Calculated properties

Within HSE, F on O's site next to Zr on La's site in hexagonal La2O3 in P-3m1 (charge -1, spin 1/2, on the O site with 6 La at a mean 2.73 Å, about C1 symmetry, nucleus: F with 5 La at 2.61 to 2.93 Å and 2 O at 2.94 to 2.98 Å, part of the defect, 2.77 Å from the atom with the most spin) (remark: the cell is far too small for this state) is found to have a net spin on the atom (in its Voronoi cell) of 0.001 electrons.
A defect pair of S substituting for O and S substituting for O (SO–SO) in m-HfO2 (charge +1, spin 1/2, on the O site with 3 Hf at a mean 2.08 Å and the O site with 3 Hf at a mean 2.08 Å, about C1 symmetry, nucleus: Hf with 6 O at 2.04 to 2.25 Å and 1 S at 2.55 Å, 5.09 Å from the atom with the most spin) was studied in r2SCAN on HSE06 geometries (remark: this charge is never the stable one), where its net spin on the atom (in its Voronoi cell) equals 0.068 electrons.
A defect pair of a single vacancy and a substitutional In impurity (VGe–InGe) in diamond-cubic Ge in Fd-3m, No. 227 (at the measured lattice, charge -2, spin 1/2, about C2h symmetry, nucleus: Ge with 4 Ge at 2.45 to 2.49 Å, 4.61 Å from the atom with the most spin, mean of 2 alike) was studied in PBEsol on HSE06 geometries (remark: probably depends on the cell's size; sensitive to the k-mesh), where its net spin on the atom (in its Voronoi cell) equals 0.000 electrons.
A defect pair of P substituting for Si and P substituting for C (PSi–PC) in 4H-SiC in P63mc, No. 186 (4H polytype, charge +1, spin 1/2, on the hexagonal site of C and the quasi-cubic site of Si, about Cs symmetry, nucleus: P with 3 C at 1.79 to 1.80 Å and 1 P at 2.20 Å, part of the defect and with the most spin) was studied in r2SCAN on HSE06 geometries (remark: this charge is never the stable one), where its net spin on the atom (in its Voronoi cell) equals 0.269 electrons.